bare Ag(111) surface, ordered monolayer of the phosphonic acid C11H26NO3P (R-PO(OH)2 → RPO3H* + ½ H2, R = 11-aminoundecyl) by r2SCAN+rVV10 on rev-vdW-DF2 geometries (remark: this kind of calculation missed its lab check) → coverage Γ of lowest E per molecule (tested at 3.47, 3.97 and 4.63) 3.97 molecules/nm²
tetragonal (P4mm) PbZr0.5Ti0.5O3(001) sandwiched between short-circuited Pd(001) electrodes, 17 cation planes thick, ending in PbO, ordered alloy, fcc Pd strained to fit the film, single domain, planes counted from the interface that the polarization points away from by r2SCAN+rVV10 (remark: not checked against measurements; an interface reacted) → out-of-plane polar offset Δz(cation–anion) at cation plane 13 0.50 Å, out-of-plane polar offset Δz(cation–anion) at cation plane 14 0.37 Å, out-of-plane polar offset Δz(cation–anion) at cation plane 15 0.50 Å, out-of-plane polar offset Δz(cation–anion) at cation plane 16 0.37 Å, out-of-plane polar offset Δz(cation–anion) at cation plane 17 0.55 Å
intermediate formed when Sc(CH3)2Cl undergoes gas-phase ligand exchange with Al(CH3)3 to yield Sc(CH3)3 and Al(CH3)2Cl, singlet state, old and new bonds both present by ωB97M-V//ωB97X-D3(BJ) (remark: not checked against measurements) → relative enthalpy ΔH at 298 K (isolated reactants taken as zero) -138.2 kJ/mol
wurtzite AlN [P63mc], Ge on Al's site next to a vacancy of Al, charge -1, spin 1/2, about Cs symmetry, nucleus: N with 4 Al at 1.89 to 1.91 Å, 2.87 Å from the atom with the most spin by DD-PBE0 on HSE06 geometries → isotropic ¹⁴N hfcc 4.11 MHz, ¹⁴N dipolar HFCC A_dip (A∥ = A_iso + 2A_dip) 2.12 MHz, ¹⁴N quadrupole coupling constant e²qQ/h 0.10 MHz, Voronoi atomic spin population ρ 0.036 electrons
boron nitride [#216], PKA on the B sublattice, PKA coordinated by 4 N, 184-atom supercell, 0 K, recoil about 3° off [100] and 53° from the direction to a bonded neighbor, impact parameter 0.2 Å with the B atom 3.6 Å ahead, single trajectory, PKA energy 35.7 eV by HSE06 on r2SCAN geometries (remark: not checked against measurements) → stored energy E_stored of the displacement damage after structural relaxation 15.81 eV
amorphous indium zinc oxide with an atomic In:Zn ratio of 1:1, O atom (neighbours Zn at 2.06 Å (which has 4 O), Zn at 2.17 Å (5 O), In at 2.22 Å (6 O), In at 2.29 Å (6 O), In at 2.29 Å (6 O)), no defects, quench #6 by r²SCAN (remark: not checked against measurements; a learned potential made the glass) → initial-state O 1s core-level shift (CLS) from the mean O binding energy in the defect-free film -0.15 eV
all-amorphous HfO2-on-SiO2 stack, added O atom (bonded to 1 Si at 1.62 Å and 2 Hf at 2.04 to 2.29 Å; 1.1 Å into the amorphous HfO2 from the interface) at interstitial O (charge -2; 1.1 Å into the amorphous HfO2 from the interface) in a stack by HSE (remark: one small model of the interface) → O IAO charge (ground state) -0.85 e
ordered Mg0.125Zn0.875Se [#216], C dopant on a Zn site (C_Zn), ordered-alloy host, defect on the 24g position with 4 Se neighbours (mean distance 2.46 Å), pure elements as chemical-potential references, Δμ = 0 by rev-vdW-DF2 with HSE06 band edges (remark: not checked against measurements) → defect formation enthalpy with the Fermi energy at midgap 6.09 eV, equilibrium charge state for a mid-gap Fermi level 0.00 e
amorphous In-Ga-Zn-O (In:Ga:Zn = 1:4:1), O atom (bonded to 1 In, 2 Ga and 1 Zn; 3.81 Å from the defect) at interstitial H (charge +1; as a hydroxyl; nearest metals Ga at 2.5 Å, Ga at 2.6 Å, Ga at 2.6 Å, Ga at 3.1 Å and Ga at 3.2 Å) by r²SCAN (remark: not checked against measurements; a learned potential made the glass; without the cell's charged background, about 0.2 eV higher per unit of positive charge; with the core hole its sign may differ) → initial-state O 1s core-level shift (CLS) from the mean O binding energy in the defect-free film 0.66 eV, change in the atom's initial-state O 1s binding energy on introducing the defect 0.19 eV
Si(100)-(2×1), with one NH2 and one H on each dimer, and every NH2 on the same side of the row, intact adsorbed BF3, coverage 0.85 per nm² by r2SCAN on r2SCAN+rVV10 geometries → adsorption-induced vacuum level shift ΔE_vac (relative to the surface without adsorbate) 0.25 eV
N6Ta5 [#193], H interstitial (H_i), lowest-energy site, H coordinated by 1 N, host N pushed off lattice sites, relative to H2 gas by RPBE on rescaled r2SCAN geometries (remark: not checked against measurements; the real crystal is probably full of vacancies, unlike this ideal one) → dissolution energy neglecting zero-point vibrations 0.86 eV, dissolution energy with r2SCAN zero-point correction 1.06 eV
Pca2_1 Hf0.5Zr0.5O2(001) ferroelectric capacitor with RuAl(110) top and bottom electrodes in short circuit, 8 cation planes thick, ordered alloy, CsCl-type RuAl strained to fit the film, abrupt single-domain model, polarization counted from cubic fluorite, with 1/2 N added for each outermost cation at its top interface by RPBE on r2SCAN+rVV10 geometries (remark: not checked against measurements) → Δ[(φn,top + φn,bottom)/2] between polarization states (up − down) -0.21 eV, energy difference between polarization states (up minus down) -0.33 J/m^2
aminated m-HfO2(001) surface, with 3.8 nm⁻² bridging NH2 and 3.8 nm⁻² bridging OH, recoil ejection of H from the surface, topmost H, bonded to 1 surface N atom, initial velocity along the outward normal, 1.06 nm² supercell, T = 0 K by RPBE on r2SCAN geometries (remark: not checked against measurements) → E_removal (neutral H to infinite separation, unrelaxed) 4.96 eV
NiSi2 [Fm-3m], Ag on Si's site, rich limits set by the pure elements or spontaneous vacancies, ignoring other compounds by r²SCAN (remark: not checked against measurements) → solution energy of Ag under Ni-rich conditions, relative to bulk Ag 0.08 eV, solution energy of Ag under Si-rich conditions, relative to bulk Ag 0.25 eV
gaseous NiH(SH)(CO)3 by ωB97X-D3(BJ) (remark: a species has a lower, rearranged form) → dipole moment μ 2.75 D
(101) surface of α-cristobalite SiO2 with 4.9 Q³ silanols per nm², reaction Zn-O-H* + ZrCl4 → Zn-O-ZrCl3* + HCl (next cycle's ligand exchange; following O-H* + ZnMe2 → O-ZnMe* + CH4 and then O-ZnMe* + H2O → O-Zn(OH)* + CH4; the grafted Zn is bonded to one O and one OH of the surface), A_cell = 1.63 nm² by HSE06-D3(BJ)//r2SCAN+rVV10 (remark: not checked against measurements) → adsorption energy prior to reaction (negative values indicate binding) -1.91 eV, ΔE from infinitely separated reactants to infinitely separated products -0.56 eV, E(separated products) − E(separated reactants) at the best site found -0.63 eV, energy change on going from infinitely separated reactants to surface-bound products, before any desorb -1.00 eV, desorption energy E_des of the gaseous product 0.44 eV
dititanium nitride [#136], Y dopant on a Ti site (Y_Ti) by PBEsol on r2SCAN geometries (remark: not checked against measurements) → defect formation energy of dissolved Y, chemical potentials fixed by bulk Y and bulk Ti 1.99 eV
3C-silicon carbide [#216], Fe dopant on a Si site (Fe_Si), 3C polytype, charge 0, spin 2, about C3v symmetry, nucleus: C with 4 Si at 1.88 to 1.89 Å, 4.75 Å from the atom with the most spin, mean of 3 alike by r2SCAN on HSE06 geometries (remark: may be spin-contaminated) → Voronoi atomic spin population ρ 0.004 electrons
bare tetragonal W2N(001), of the β-Mo2N type, etch step *W + *NH2 + HF(g) → *W-F + NH3(g) (HF turning NH2 into NH3; once the site has reacted with 2 HF), 1.46 nm² cell by r2SCAN+rVV10 (remark: not checked against measurements; the surface is metastable, as it has a lower form) → pre-reaction adsorption energy, negative for a bound state -0.92 eV, ΔEr from isolated reactants to desorbed products 0.44 eV, E(adsorbed products) − E(separated reactants) -1.53 eV
outward diffusion of B at the W(100) surface, 1.2 B atoms/nm², from its most stable site up to 2.15 Å deep to that on the surface by r2SCAN+rVV10 + harmonic transition-state theory on rescaled rev-vdW-DF2 geometries and vibrations (remark: not checked against measurements; a host atom moved far off its site; the saddle leads to a state with a displaced host atom) → common logarithm of the first-order rate constant (s⁻¹) at 200 °C 4.5, common logarithm of the first-order rate constant (s⁻¹) at 300 °C 6.1, common logarithm of the first-order rate constant (s⁻¹) at 400 °C 7.1
amorphous gallium zinc oxide with an atomic Ga:Zn ratio of 1:5, Ga atom (bonded to 4 O; 3.76 Å from the defect) at an O vacancy (charge +2; the missing O was bonded to 1 Ga and 3 Zn; nearest metals Zn at 2.2 Å, Zn at 2.4 Å, Zn at 2.8 Å, Ga at 2.9 Å and Ga at 3.1 Å) by HSE06 on r2SCAN geometries (remark: such values missed their lab check; a learned potential made the glass; includes a lasting rearrangement of the glass) → ⁷¹Ga quadrupolar coupling constant C_Q 19.3 MHz
reaction Mo(CH2CHCH2)Cp(CO)2* + O* → Mo(CH2CHCH2)(CO)2* + cyclo[CH(O)CHCHCHCH]* on Mo(111) by rev-vdW-DF2 (remark: this method puts whole depositions too far uphill) → energy of reaction with all species adsorbed separately 0.43 eV
gas-phase conversion of Al(N(CH3)2)3 to Al(N(CH3)2)2(SiH3) by Si2H6 with elimination of SiH3N(CH3)2 by transition-state theory with Eckart tunneling on r2SCAN-D4//ωB97X-D3(BJ) (remark: not checked against measurements) → log10 k at 100 °C (high-pressure limit, k in cm³ molecule⁻¹ s⁻¹) -21.9, log10 k at 200 °C (high-pressure limit, k in cm³ molecule⁻¹ s⁻¹) -20.5, log10 k at 300 °C (high-pressure limit, k in cm³ molecule⁻¹ s⁻¹) -19.5, log10 k at 400 °C (high-pressure limit, k in cm³ molecule⁻¹ s⁻¹) -18.8
monoclinic gallium(III) oxide, Ge dopant on a Ga site paired with a C dopant on an O site (Ge_Ga–C_O), charge-state-specific ground-state geometry by HSE (remark: not checked against measurements) → defect relaxation volume in charge state +1 at EF = E_VBM 4.0 Å^3, relaxation volume for q = +1, EF at the CBM 11.4 Å^3, dE_f/dε_∥ ((001) biaxial strain, tension positive, charge state +1, EF = E_VBM) -228 meV/%, strain derivative of the defect formation energy under uniaxial tension along [100], charge state +1, Fermi level at the VBM -96 meV/%